First-principles data

At the rev-vdW-DF2 level, SiBr3 in R-3, rhombohedral (lattice parameters set to SiI3 values) shows a theoretical smallest direct gap of 3.819 eV.
According to HSE06, LaAlO3 in Imma (on the lattice of LaVO3) has a theoretical smallest direct gap of 5.316 eV. Experiment gives unstrained LaAlO3 (perovskite, R-3c) a band gap of 5.6 eV.